| Crystal | Space group | Case | Method | Remark | Result |
|---|---|---|---|---|---|
| dimolybdenum nitride | I41/amd, No. 141 | Ni_{N} | r2SCAN | not checked against measurements; the host's order may not be its lowest; the perfect host can distort, which makes this less sure | defect formation energy of dissolved Ni, chemical potentials set by bulk Ni and N2 3.82 eV |
| InGaZnO4 quenched into the amorphous state at 270 K ps⁻¹ | - | Zn atom (with a share of the trapped electrons; neighbours O at 1.91, 2.00 and 2.36 Å; nearest metal Zn at 2.50 Å; 1.67 Å from the defect) at an O vacancy holding one H (charge -1; as H on metal; the missing O was bonded to 1 In, 1 Ga and 2 Zn; nearest metals Zn at 1.7 Å, Zn at 1.8 Å, Ga at 1.8 Å, In at 2.6 Å and Zn at 3.3 Å) | r2SCAN | not checked against measurements; a learned potential made the glass; it may ionize in a larger cell; metals trap two of the electrons, and in HSE06 such forms are almost never as stable as charge +1; without the cell's charged background, about 0.2 eV higher per unit of positive charge; with the core hole its sign may differ | Zn 1s XPS binding energy shift (initial-state approximation) referenced to the mean of all Zn sites in the defect-free film 0.59 eV; Zn 1s binding energy shift in the initial-state approximation, relative to the same atom without the defect 0.38 eV |